Calculated properties

Within HISS, the (110) surface of Zr<sub>2</sub>RuZn in P4/mmm, No. 123 (6.9 Å thin film) is found to have a density of states N(E) averaged over approximately E<sub>F</sub> ± 0.2 eV of 0.525 states/eV per atom.
A sheet of Ni5AsTe2 in I4/mmm (1 layer) was studied in optB88-vdW, where its density of states N(E) averaged over approximately E<sub>F</sub> ± 0.2 eV equals 0.740 states/eV per atom.